Computed values

LDA run on SiSSe, sheet, two layers, turned 180°, Se over Si (remark: doubtful) finished: electron affinity χ = 5.79 eV
PBE+D3(BJ) run on SnS2, sheet finished: electron affinity χ = 5.17 eV
optB86b-vdW+U run on K2Cu2MnCdS4 (space group P-4m2), 2/2 superlattice finished: calculated band gap = 1.17 eV
SevenNet-l3i5+D3(BJ) (machine-learned potential) run on Sb2Se2Te, sheet finished: formation energy = -0.17 eV atom⁻¹
PET-OMAD-S (machine-learned potential) run on Sn2Pb2S2SeTe (space group Pm), 2/2 superlattice finished: average volume per atom = 28.0 A^3/atom
PBE run on CsCl-type rubidium bromide finished: m_h* (harmonic average over directions) = 1.295 m0
r2SCAN run on PdNiTe2Se2 (space group P2/m), 1/1 superlattice (remark: doubtful: it includes the strain energy of another functional's geometry) finished: formation energy = -0.28 eV atom⁻¹
PET-MAD-S 1.6 (machine-learned potential) run on PdCuSnBi (space group P3m1) finished: average volume per atom = 20.7 A^3/atom
HSE06 run on platinum diselenide, 2D slab, double layer, interlayer rotation 180°, Se over a subsurface Se site (remark: doubtful) finished: electron affinity χ = 4.41 eV
MS2 run on Na2Ag2TeSe (space group P4mm), 1 + 1 superlattice (remark: doubtful: it includes the strain energy of another functional's geometry) finished: formation energy = -0.58 eV atom⁻¹
r2SCAN run on Zn4TeSeS2 (space group Pm), 2/2 superlattice finished: formation energy = -0.79 eV atom⁻¹
PBEsol run on IrPtNi2GeSi3 (space group Pm), 1/1 superlattice finished: density = 10.20 g cm⁻³, nearest-neighbor distance averaged over all atoms = 2.342 Å, unit-cell parameter a = 5.378 Å, unit cell dimension b = 3.402 Å, length of lattice vector c = 5.888 Å, lattice parameter β (conventional cell) = 90.42 degrees